Computed values

At the r²SCAN level, the (111) surface of B20 PtAl (P213) (ending in 3 Al over 3 Pt and, on the other side, ending in Pt over Al) shows an average surface energy of 2.09 J/m2 and a mean tensile surface stress averaged over in-plane directions of 2.1 N/m.
At the r²SCAN level, the AlMo2C(10-11) surface (R3m, rhombohedral) (terminated by Mo over Al) shows a work function Φ of 4.04 eV.
At the r²SCAN level, a dilute solid solution of tungsten in Rh2ThGe2 (I4/mmm, tetragonal) (remark: it replaces Rh; with a chemical potential of -0.97 eV for the replaced atom) shows an enthalpy of dissolution of the solute from its elemental form of 1.07 eV.
According to r²SCAN, the AgScCr2O8·2H2O(010) surface (P-1, triclinic) (terminated by H over half a layer of O2H2 and O) has a surface energy σ of 0.26 J/m2.
According to r2SCAN+rVV10 with HSE06 band edges, Se vacancy in Ga4Se3S (P63mc) (site 2a at 0 0 0.36, in the growth that favours it most) has a formation energy at the VBM for charge state 0 of 1.52 eV, a formation energy at the VBM for charge state -1 of 2.77 eV and a formation energy at the VBM for charge state -2 of 4.24 eV.
According to HSE, a complex of a substitutional zinc impurity at the gallium site and a substitutional carbon impurity at the oxygen site in beta-gallia has a metastable donor level (+1/0) above Ev of 2.53 eV and a metastable donor ionization energy (+1/0) of 1.65 eV.
At the r2SCAN+rVV10 level, the (01-1) surface of As2Te3O11 (P-1) (ending in Te3O8 over 3 O) shows a shift of the outer O atoms toward the vacuum, relative to the slab midplane of 0.02 angstrom and a shift of the outer Te atoms toward the vacuum, relative to the slab midplane of -0.01 angstrom.
At the HSE level, the TaMnO4(011) surface (P2/c, monoclinic) (terminated by O over Mn, from the bulk band edges) shows an E_vac − E_VBM of 6.76 eV.
At the r2SCAN+rVV10 level, the NaCl-type lanthanum monoarsenide(100) surface (terminated by LaAs over LaAs) shows a surface energy σ of 0.77 J/m2.
According to r²SCAN, the chalcopyrite magnesium silicon diphosphide(110) surface (terminated by P over MgSi) has a surface energy σ of 0.90 J/m2.
At the r2SCAN+rVV10 level, the (001) surface of MgHg3Se4 (I-42m) (ending in half a plane of Hg over 2 Se, from the bulk band edges) shows an E_vac − E_VBM of 5.63 eV.
According to r2SCAN+rVV10 with HSE06 band edges, H vacancy in C17H15N3O4S (P-1) (site 2i at 0.18 0.68 0.92) has a number of unpaired electrons in the +1 charge state of 0.00 and a number of unpaired electrons in the 0 charge state of 1.
According to r2SCAN with HSE06 band edges, Mg on Y's site in Y2O2Te (I4/mmm) (in the growth that favours it most) (remark: further charges may be stable) has a formation energy at the VBM for charge state 0 of 1.03 eV and a formation energy at the VBM for charge state -1 of 1.40 eV.
At the HSE level, O vacancy in CaAlTaO5 (C2/c) (site 8f at 0.19 0.44 0.91) shows a transition level (+2/0) above Ev of 4.17 eV, a transition level (+2/0) below Ec of 1.37 eV, an acceptor ionization energy (0/-1) of 5.14 eV and an acceptor level (0/-1) below Ec of 0.41 eV.
At the HSE level, Ba vacancy in BaGeTeO6 (P312) shows a transition level (+4/+3) above Ev of 0.70 eV and a transition level (+4/+3) below Ec of 4.32 eV.
According to r²SCAN, a randomly substituted solid solution of Pt2Al1.5In1.5 (P-3m1, trigonal) has an enthalpy of mixing of 51.9 meV/atom, an enthalpic interaction parameter of 0.346 eV per shared site, a mass per unit volume of 11.05 g cm⁻³ and a (V − V_Vegard)/V_Vegard of 1.0 %.